Calculated properties

the reactant complex of the gas-phase ligand exchange InF3 + SiCl(CH3)3 → InClF2 + SiF(CH3)3, singlet by ωB97X-D3(BJ) -> In-F internuclear distance for the bond broken in going from reactants to products 1.96 angstrom, In-F Mayer bond order (bond broken by the reaction) 0.77, Si-Cl internuclear distance for the bond broken in going from reactants to products 2.17 angstrom, Si-Cl Mayer bond order (bond broken by the reaction) 0.81, indium–chlorine distance for the bond that the reaction forms 2.55 angstrom, Mayer bond order of the In–Cl bond formed in the reaction 0.40
InCl₂F + HF → InClF₂ + HCl (gas-phase protonolysis) by ωB97X-D3(BJ) -> interatomic distance R(In-F) of the newly created bond in the first product 1.92 angstrom, MBO of the newly formed In–F bond in product 1 0.89, q_In (Hirshfeld, product 1) 0.87 e, new H–Cl bond length in the second product 1.28 angstrom, Mayer's bond order for the new hydrogen-chlorine bond in the second-listed product 0.99
transition state for the gas-phase ligand-exchange reaction WOF₄ + In(CH₃)₃ → WO(CH₃)F₃ + In(CH₃)₂F, reaction step 2 of 2 on the singlet potential energy surface by ωB97X-D3(BJ) -> indium–fluorine distance for the bond that the reaction forms 2.01 angstrom, Mayer bond order of the In–F bond formed in the reaction 0.64